First-principles data

rSCAN run on Cs3P2Br4Cl5 in P1 (remark: doubtful: it includes the strain energy of another functional's geometry) finished: mixing enthalpy with respect to P-3m1 Cs3P2Cl9 and P-3m1 Cs3P2Br9 = 4.423 meV atom⁻¹